| Compound | Symmetry | System | Functional | Result |
|---|---|---|---|---|
| Ni2 Pt1 Ru3 | Pmma, orthorhombic | at the lattice parameters of Fe3PtNi2 | HSEsol | electronic DOS in a window of about ±0.4 eV centered on the Fermi energy 0.823 states/eV per atom |
| Ag3 Ta5 | C2/m, monoclinic | biaxially strained by -0.8% in the (010) plane | r2SCAN | atomic volume 18 Å3/atom |